Relaxed structures from a DFT study of the aqueous equilibrium [Fe(C2O4)(H2O)4] + C2O4²⁻ ⇌ [Fe(C2O4)2(H2O)2]²⁻ + 2 H2O; ligand, in any protonation state: oxalate

They can include metastable forms and fragments. Learned potentials proposed many of the starting structures.

A dissolved species (4 C, 1 Fe, 4 H and 10 O atoms, charge -2, quintet), relaxed in B3LYP-D4 in a continuum of water:
19
pbc="F F F"
Fe 0.064 -0.008 -0.243
O -3.251 1.846 1.458
C -2.383 1.178 0.871
O -1.13 1.383 0.897
C -2.835 -0.049 -0.005
O -1.884 -0.687 -0.571
O -4.04 -0.321 -0.097
O 0.572 -1.361 1.358
C 1.691 -1.15 1.921
O 2.178 -1.803 2.86
C 2.505 0.064 1.339
O 1.94 0.678 0.371
O 3.607 0.349 1.829
O 0.847 -1.476 -1.694
O 0.055 1.429 -1.921
H 0.643 -2.404 -1.495
H 0.582 -1.349 -2.619
H 0.094 2.364 -1.665
H 0.746 1.319 -2.594

A dissolved species (4 C, 1 Fe, 2 H and 9 O atoms, charge -2, quintet), relaxed in B3LYP-D4 in a continuum of water:
16
pbc="F F F"
Fe 0.022 -0.059 -0.022
O -0.55 0.491 4.021
C -0.324 0.496 2.802
O -0.443 -0.493 2.008
C 0.164 1.829 2.123
O 0.356 1.75 0.857
O 0.33 2.841 2.811
O -1.516 -1.022 -0.949
C -1.577 -0.935 -2.228
O -2.439 -1.458 -2.94
C -0.433 -0.079 -2.885
O 0.407 0.408 -2.061
O -0.419 0.06 -4.118
O 1.772 -1.272 0.069
H 2.09 -1.555 0.941
H 2.56 -1.001 -0.43

A dissolved species (4 C, 1 Fe, 6 H and 11 O atoms, charge -2, quintet), relaxed in B3LYP-D4 in a continuum of water:
22
pbc="F F F"
Fe -0.275 -0.057 0.41
O 4.226 -0.233 -2.076
C 2.997 -0.083 -1.908
O 2.229 0.685 -2.56
C 2.292 -0.912 -0.814
O 1.778 -0.247 0.149
O 2.197 -2.149 -0.958
O -0.441 1.951 1.074
C -1.626 2.375 1.266
O -1.943 3.518 1.631
C -2.76 1.315 1.006
O -2.348 0.175 0.605
O -3.942 1.632 1.198
O -0.323 0.557 -1.722
O -0.443 -2.214 -0.11
O -0.076 -0.741 2.513
H 0.602 0.64 -2.093
H -0.779 -0.073 -2.3
H 0.471 -2.456 -0.395
H -1.001 -2.379 -0.887
H -0.805 -1.298 2.829
H -0.03 -0.004 3.143

A dissolved species (4 C, 1 Fe, 8 H and 12 O atoms, charge -2, quintet), relaxed in B3LYP-D4 in a continuum of water:
25
pbc="F F F"
Fe 0.631 -0.338 -0.338
O -2.964 -0.126 -1.788
C -2.086 0.671 -2.213
O -2.05 1.916 -2.026
C -0.916 0.053 -3
O 0.096 -0.335 -2.319
O -1.01 -0.038 -4.237
O -0.843 0.351 4.364
C -0.504 0.484 3.173
O -1.249 0.892 2.229
C 0.978 0.108 2.808
O 1.21 -0.316 1.63
O 1.841 0.226 3.695
O 2.627 0.395 -0.94
O -1.375 -1.115 0.315
O -0.044 1.772 -0.016
O 1.332 -2.412 -0.548
H 3.381 -0.083 -0.559
H 2.778 1.325 -0.709
H -1.553 -0.474 1.039
H -2.052 -0.919 -0.369
H -0.727 2.013 -0.676
H -0.537 1.604 0.829
H 0.79 -3.061 -0.072
H 2.245 -2.593 -0.272

A dissolved species (4 C, 1 Fe, 4 H and 10 O atoms, charge -2, quintet), relaxed in B3LYP-D4 in a continuum of water:
19
pbc="F F F"
Fe 0.154 -0.155 0.115
O -1.535 -1.293 0.575
C -2.348 -1.552 -0.376
O -3.39 -2.215 -0.273
C -1.948 -0.954 -1.775
O -0.866 -0.289 -1.782
O -2.69 -1.162 -2.751
O 1.663 1.162 -0.482
C 1.486 2.406 -0.25
O 2.279 3.313 -0.537
C 0.13 2.762 0.464
O -0.612 1.765 0.729
O -0.119 3.953 0.718
O 0.95 -0.447 2.153
O 1.397 -1.887 -0.463
H 0.385 -0.119 2.871
H 2.206 -2.03 0.054
H 1.176 -1.357 2.402
H 1.681 -1.901 -1.391

A dissolved species (4 C, 1 Fe, 6 H and 11 O atoms, charge -2, quintet), relaxed in B3LYP-D4 in a continuum of water:
22
pbc="F F F"
Fe 0.181 0.581 -0.033
O 0.393 -2.839 -0.988
C 0.71 -2.945 0.234
O 0.246 -3.776 1.045
C 1.799 -1.979 0.767
O 1.552 -0.725 0.75
O 2.858 -2.478 1.19
O -1.614 -0.499 0.477
C -2.704 0.061 0.144
O -3.849 -0.384 0.337
C -2.542 1.45 -0.577
O -1.335 1.839 -0.734
O -3.552 2.069 -0.94
O 1.72 2.029 -0.629
O 0.371 -0.413 -1.989
O 0.112 1.614 1.949
H -0.424 1.133 2.6
H 1.192 -0.202 -2.458
H 1.802 2.198 -1.582
H 1.658 2.906 -0.219
H 0.975 1.734 2.376
H 0.45 -1.375 -1.717

A dissolved species (4 C, 1 Fe, 6 H and 11 O atoms, charge -2, quintet), relaxed in B3LYP-D4 in a continuum of water:
22
pbc="F F F"
Fe -0.274 -0.057 0.411
O 4.232 -0.221 -2.067
C 3.003 -0.073 -1.901
O 2.235 0.696 -2.553
C 2.297 -0.904 -0.81
O 1.778 -0.241 0.152
O 2.204 -2.141 -0.956
O -0.439 1.95 1.082
C -1.624 2.373 1.276
O -1.941 3.51 1.659
C -2.758 1.318 0.994
O -2.346 0.176 0.6
O -3.942 1.642 1.162
O -0.321 0.563 -1.72
O -0.438 -2.215 -0.114
O -0.084 -0.744 2.514
H 0.605 0.65 -2.09
H -0.773 -0.067 -2.302
H 0.477 -2.453 -0.396
H -0.993 -2.379 -0.892
H -0.775 -1.365 2.796
H -0.126 -0.016 3.154

A dissolved species with 12 outer waters (4 C, 1 Fe, 28 H and 22 O atoms, charge -2, quintet), relaxed in B3LYP-D4 in a continuum of water:
55
pbc="F F F"
Fe 0.364 0.553 -0.925
O -3.001 2.396 0.647
C -2.144 1.706 0.068
O -0.892 1.915 0.076
C -2.597 0.45 -0.752
O -1.641 -0.172 -1.325
O -3.796 0.143 -0.783
O 0.805 -0.583 0.844
C 1.995 -0.483 1.271
O 2.529 -1.244 2.101
C 2.831 0.694 0.652
O 2.266 1.298 -0.318
O 3.951 0.961 1.11
O 1.266 -1.066 -2.031
O 0.382 1.673 -2.792
H 1.141 -1.993 -1.676
H 0.991 -1.095 -2.96
H 0.004 1.104 -3.496
H 1.316 1.881 -3.028
O 0.853 -3.551 -1.118
H -0.127 -3.524 -1.11
H 1.106 -3.646 -0.17
O -1.867 -2.899 -1.083
H -1.727 -1.941 -1.265
H -2.833 -3.002 -1.233
O -1.145 -2.4 1.61
H -0.487 -1.697 1.402
H -1.491 -2.655 0.727
O -2.326 4.428 2.4
H -2.581 3.708 1.773
H -2.781 4.209 3.227
O -5.763 2.331 0.757
H -4.786 2.264 0.66
H -6.103 1.543 0.307
O 1.327 -3.768 1.653
H 1.819 -2.948 1.884
H 0.391 -3.492 1.767
O 5.603 1.045 3.329
H 6.496 1.133 2.962
H 5.011 1.018 2.544
O 4.714 -1.585 3.821
H 3.965 -1.482 3.197
H 5.158 -0.712 3.769
O -4.592 -2.426 -1.461
H -4.864 -2.453 -2.391
H -4.336 -1.486 -1.298
O -1.255 -0.156 -4.113
H -0.905 -1.005 -4.421
H -1.516 -0.314 -3.181
O 0.32 3.433 2.1
H -0.502 3.889 2.377
H -0.003 2.869 1.365
O 3.09 2.138 -2.796
H 3.373 3.064 -2.831
H 2.991 1.933 -1.838

A dissolved species with 12 outer waters (4 C, 1 Fe, 28 H and 22 O atoms, charge -2, quintet), relaxed in B3LYP-D4 in a continuum of water:
55
pbc="F F F"
Fe 0.2 0.259 -0.058
O -3.377 1.83 1.353
C -2.406 1.152 0.948
O -1.188 1.4 1.159
C -2.691 -0.111 0.072
O -1.663 -0.596 -0.511
O -3.846 -0.556 -0.003
O 0.777 -1.152 1.495
C 1.972 -1.042 1.894
O 2.613 -1.9 2.535
C 2.672 0.304 1.503
O 1.983 1.052 0.73
O 3.802 0.56 1.938
O 1.208 -0.979 -1.503
O 0.112 1.869 -1.587
H 1.171 -1.963 -1.373
H 0.879 -0.789 -2.41
H -0.556 2.585 -1.427
H 0.991 2.314 -1.611
O 2.719 2.791 -1.21
H 3.301 2.333 -1.836
H 2.608 2.16 -0.457
O -1.757 3.809 -1.237
H -1.562 4.606 -1.752
H -1.907 4.121 -0.307
O -2.394 4.403 1.36
H -2.804 3.513 1.496
H -3.135 5.027 1.385
O 1.057 -3.67 -1.131
H 0.079 -3.73 -1.082
H 1.363 -3.922 -0.23
O 1.686 -4.39 1.535
H 2.103 -3.594 1.932
H 0.733 -4.245 1.728
O 5.191 -2.006 3.49
H 4.288 -1.873 3.117
H 5.648 -1.171 3.314
O 0.023 0.14 -3.737
H -0.014 0.888 -3.096
H 0.597 0.449 -4.454
O -4.467 -3.036 -1.046
H -4.786 -2.925 -1.954
H -4.266 -2.12 -0.731
O -0.904 -3.339 1.873
H -0.353 -2.526 1.818
H -1.268 -3.428 0.964
O -4.424 2.785 -1.214
H -3.534 3.162 -1.375
H -4.333 2.4 -0.322
O -1.697 -3.305 -0.829
H -1.651 -2.319 -0.807
H -2.652 -3.471 -0.984
O 4.939 2.944 1.027
H 4.396 3.191 0.261
H 4.525 2.109 1.348
